Calculations on the reaction Ge-H* + Hf(NMe2)4 → Ge-Hf(NMe2)3* + HNMe2 (ligand exchange on a hydrogen-ended surface) on Ge(111):H with one H bonded to each outermost Ge (1.25 nm² surface cell) with r²SCAN+rVV10 yield a length of the newly formed Hf-Ge bond in the product of 2.80 Å.